Task: estimate the GGA-PBEsol result for CdHg3Te4 (space group I-42m).
Answer: stiffness matrix element C44 20.59 GPa, polycrystalline Poisson's ratio ν (Hill average) 0.348, aggregate compressional wave velocity VP 2.871 km s⁻¹, shear sound speed (polycrystalline) 1.387 km s⁻¹ and Debye temperature (elastic) 142.5 K